Crystal	Space group	Method	Result
ordered Hf0.5Zr0.5Ni	Amm2	r2SCAN	Hf-5d N(EF) per eV per Hf atom 0.55; Zr-4d N(EF) per eV per Zr atom 0.63; Ni-3d N(EF) per eV per Ni atom 0.20
neodymium cobalt boride NdCo2B2	P21/c	r2SCAN	Nd-5d N(EF) per eV per Nd atom 0.35; Co-3d N(EF) per eV per Co atom 0.63; B-2p N(EF) per eV per B atom 0.21
UCI	C2/m	r2SCAN+rVV10	U-6d N(EF) per eV per U atom 0.12; U-5f N(EF) per eV per U atom 0.70; C-2p N(EF) per eV per C atom 0.025; I-5p N(EF) per eV per I atom 0.019
La3Ge5	Cmcm	r2SCAN	La-5d N(EF) per eV per La atom 0.68; La-4f N(EF) per eV per La atom 0.19; Ge-4s N(EF) per eV per Ge atom 0.065; Ge-4p N(EF) per eV per Ge atom 0.39